When a C atom (bonded to 3 H and Si; one of 2 alike) of intact adsorbed SiMe2(NMe2)2 on surface-fluorinated (-111)-oriented monoclinic HfO<sub>2</sub> (fluorine areal density 18.3 nm⁻²) (coverage 0.76 per nm²) is calculated with HSE06 ΔSCF on r2SCAN+rVV10 geometries (remark: its lab check passed, but had no case like this; the surface is metastable, as it has a lower form; a bond of the surface opens), the core-level C 1s binding energy (from the vacuum level of the adsorbate-free surface, calibrated to one measured line) is 292.20 eV.
When a surface C atom (bonded to 3 H, and to C of the adsorbate; 2.2 Å above the adsorbate-free surface's top heavy atom) beside reacted hexafluorobutadiene (split into C5H3F5 (with CH3 from the slab, with no bond to the surface) and F (on Si)) on amorphous SiO<sub>2</sub> with 4.1 Si-CH<sub>3</sub> groups/nm² (coverage 0.69 per nm²) is calculated with PBEsol ΔSCF on r2SCAN+rVV10 geometries (remark: its lab check passed, but had no case like this; one small patch, and a learned potential made the glass; other products may be lower), the core-level C 1s binding energy (from the vacuum level of the adsorbate-free surface, calibrated to one measured line) is 290.75 eV.
When a C atom (bonded to 3 H and Si; one of 6 alike) of intact adsorbed SiMe3(NHSiMe3) on pristine α-Al<sub>2</sub>O<sub>3</sub>(0001) (coverage 0.73 per nm²) is calculated with HSE06 ΔSCF on r2SCAN+rVV10 geometries (remark: its lab check passed, but had no case like this), the core-level C 1s binding energy (from the vacuum level of the adsorbate-free surface, calibrated to one measured line) is 289.28 eV.
We ran HSE06 ΔSCF on r2SCAN+rVV10 geometries on a C atom (in C4H13N2Si; bonded to 3 H and N; one of 4 alike) of the adsorbed product of the step Si-H* + SiH(NMe2)3 → Si-SiH(NMe2)2* + HNMe2 on Si(100)-(2×1), with one H on each dimer atom (coverage 0.85 per nm²) (remark: its lab check passed, but had no case like this; the product may have lower forms) and found that its core-level C 1s binding energy (from the vacuum level of the adsorbate-free surface, calibrated to one measured line) is 290.05 eV.
When a C atom (in CO; bonded to O, and to 3 Ta of the surface) of the adsorbed product of the step Ru(dmbd)(CO)3 → Ru(dmbd)(CO)2* + CO* (dmbd = 2,3-dimethylbutadiene) on bare Ta(110) surface (coverage 0.81 per nm²) is calculated with PBEsol ΔSCF on r2SCAN+rVV10 geometries (remark: its lab check passed, but had no case like this; the product may have lower forms), the core-level C 1s binding energy (from the Fermi level, calibrated to one measured line) is 284.45 eV.
When a C atom (bonded to 3 H and C) of intact adsorbed BuOH on Ru(0001) surface with a 1/4 ML p(2×2) oxygen adlayer in hcp hollow sites (coverage 0.99 per nm²) is calculated with r2SCAN ΔSCF on r2SCAN+rVV10 geometries (remark: its lab check passed, but had no case like this; the hole is probably overscreened in this small cell), the core-level C 1s binding energy (from the Fermi level, calibrated to one measured line) is 284.47 eV.
We ran r2SCAN ΔSCF on r2SCAN+rVV10 geometries on a C atom (in C3H9Si; bonded to 3 H and Si; C-Si 1.86 Å) of the adsorbed product of the step SiMe3(NMe2) → SiMe3* + NMe2* on clean β-Si<sub>3</sub>N<sub>4</sub>(0001) slab (coverage 0.67 per nm²) (remark: its lab check passed, but had no case like this; the surface is metastable, as it has a lower form; the product may have lower forms) and found that its core-level C 1s binding energy (from the vacuum level of the adsorbate-free surface, calibrated to one measured line) is 289.20 eV.
We ran PBEsol ΔSCF on r2SCAN+rVV10 geometries on a C atom (bonded to O and W; one of 5 alike) of intact adsorbed W(CO)6 on Mo(110), with half a layer of O in threefold hollows (2×1) (coverage 0.89 per nm²) (remark: its lab check passed, but had no case like this; at best metastable, as a reacted form is lower; a charge-transfer final state, so the main line may lie higher) and found that its core-level C 1s binding energy (from the Fermi level, calibrated to one measured line) is 285.88 eV.
When a C atom (bonded to N and 2 C; C-N 1.36 Å, C-C 1.40 to 1.41 Å) of intact adsorbed benzotriazole on Ir(111), with a quarter layer of O in fcc hollows (2×2) (coverage 0.98 per nm²) is calculated with PBEsol ΔSCF on r2SCAN+rVV10 geometries (remark: its lab check passed, but had no case like this), the core-level C 1s binding energy (from the Fermi level, calibrated to one measured line) is 285.38 eV.
When a C atom (bonded to 3 H and Al; one of 2 alike) of intact adsorbed AlHMe2 on pristine NiAl (110) facet (coverage 1.08 per nm²) is calculated with RPBE ΔSCF on r2SCAN+rVV10 geometries (remark: its lab check passed, but had no case like this; partly dissociated, with a bond stretched by over 18%), the core-level C 1s binding energy (from the Fermi level, calibrated to one measured line) is 283.02 eV.
We ran PBEsol ΔSCF on r2SCAN+rVV10 geometries on a C atom (bonded to 3 H and Pt; one of 3 alike) of intact adsorbed Pt(MeCp)Me3 on bare TiN(100) (coverage 0.86 per nm²) (remark: its lab check passed, but had no case like this; partly dissociated, with a bond stretched by over 18%) and found that its core-level C 1s binding energy (from the Fermi level, calibrated to one measured line) is 283.94 eV.